Computed values

We ran optB88-vdW//rev-vdW-DF2 on atomic nitrogen adsorbed on NiSi(111) exposing both Ni and Si atoms (remark: the same calculation in rev-vdW-DF2 missed its lab check) and found that its formation energy (against NH3(g) and H2(g)) is 0.03 eV.

When Al(C2H5)3I(ads) on Al3Ta(110) with Al termination is calculated with RPBE//rev-vdW-DF2 (remark: the same calculation in rev-vdW-DF2 missed its lab check), the formation energy (against Al(s), CH4(g), HI(g) and H2(g)) is 3.55 eV.

When Ti(cyclo[CCHCHCHCHCH]) adsorbed on Si-terminated TiSi(210) (axes b < c < a) is calculated with optB88-vdW//rev-vdW-DF2 (remark: the same calculation in rev-vdW-DF2 missed its lab check), the formation energy (against Ti(s), CH4(g) and H2(g)) is 5.34 eV.

We ran r²SCAN+rVV10//rev-vdW-DF2 on atomic Si on Si-precovered Rh(211) (20.6 Si/nm²) (1.07 nm² cell) (remark: the same calculation in rev-vdW-DF2 missed its lab check on clean surfaces; the surface itself rearranges; the layer rearranges into a lower form than its reference; an adsorbed state may be short-lived; the layer has a lower arrangement that the search missed; the slab's lower magnetic state isn't used) and found that its formation energy (against SiH4(g) and H2(g)) is 0.11 eV and its change in adsorption energy from the clean surface (positive if weaker) is 2.73 eV.

When SiHCl adsorbed on Si-terminated HfSi(210) (axes b < c < a) is calculated with rev-vdW-DF2 (remark: this method missed its lab check), the formation energy (against SiH4(g), HCl(g) and H2(g)) is -1.82 eV.

When nitrogen incorporated in place of oxygen in a low-density amorphous InGaZnO4 network (mass density 4.75 g/cm³) (at an O site originally bonded to In at 2.11 Å, In at 2.14 Å, In at 2.26 Å, Fermi level at the conduction band minimum, against ½N2 and ½O2) is calculated with HISS (remark: a learned potential made the glass; not checked against measurements, and a related check on crystals missed; one site in one model), the formation energy (charge +1) is 6.16 eV and the formation energy (charge -1) is 3.90 eV.

When interstitial H near the interface of SiO2 on Si(001) (model 3) (5.6 Å into the amorphous SiO2 from interface 1, bonded to 1 O at charge +1, bonded to 1 Si at charge -1, Fermi level at the VBM of Si, against H2 molecules) is calculated with HSE06 hybrid DFT (remark: one site in one model; a lower state of another sort isn't counted; not checked against measurements), the formation energy (charge 0) is 2.47 eV.

When CH3CH2CH2CH2 adsorbed on Al-terminated RuAl(100) is calculated with rev-vdW-DF2 (remark: this method missed its lab check), the formation energy (against CH4(g) and H2(g)) is 1.87 eV.